Computed values

| Compound | System | Functional | Remark | Result |
|---|---|---|---|---|
| amorphous indium gallium oxide with an atomic In:Ga ratio of 2:1 | O atom (bonded to 3 In and 1 Ga at 1.84 to 2.34 Å), defect-free, quenched sample 6 | HSE06 on r²SCAN geometries | such values missed their lab check; a learned potential made the glass | ¹⁷O NMR quadrupolar coupling parameter C_Q -2.99 MHz |
| amorphous indium gallium oxide with an atomic In:Ga ratio of 1:5 | O atom (bonded to 3 Ga; 3.21 Å from the defect) at an O vacancy holding one H (charge +1; as H on metal; the missing O was bonded to 1 In and 2 Ga; nearest metals Ga at 1.7 Å, In at 2.1 Å, Ga at 2.3 Å, Ga at 3.2 Å and Ga at 3.4 Å) | HSE06 on r²SCAN geometries | such values missed their lab check; a learned potential made the glass | ¹⁷O NMR quadrupolar coupling parameter C_Q 4.90 MHz |
| amorphous gallium zinc oxide with an atomic Ga:Zn ratio of 2:1 | O atom (of a hydroxyl; neighbours Zn at 1.98 Å (which has 3 O), Zn at 2.00 Å (4 O); H at 0.977 Å; 0.98 Å from the defect) at interstitial H (charge -1; as a hydroxyl; nearest metals Zn at 2.2 Å, Zn at 2.5 Å, Ga at 2.5 Å, Ga at 2.7 Å and Ga at 2.7 Å) | LAK on r²SCAN geometries | such values missed their lab check; a learned potential made the glass; the structure isn't a minimum in HSE06; metals trap two of the electrons; includes a lasting rearrangement of the glass | ¹⁷O NMR quadrupolar coupling parameter C_Q -6.37 MHz; EFG tensor asymmetry 0.51 |
| In-Ga-Zn oxide (amorphous, 2:3:1 metal atomic ratio) | O atom (bonded to 1 In and 2 Ga; to 2 In and 1 Ga without the defect; 3.29 Å from the defect) at an O vacancy holding two H (charge +2; as one H on metal and a hydroxyl; the missing O was bonded to 2 In and 2 Ga; nearest metals Ga at 1.9 Å, Ga at 2.4 Å, In at 2.5 Å, In at 3.0 Å and In at 3.4 Å) | r2SCAN | such values missed their lab check; a learned potential made the glass | ¹⁷O NMR quadrupolar coupling parameter C_Q 4.67 MHz; EFG tensor asymmetry 0.82 |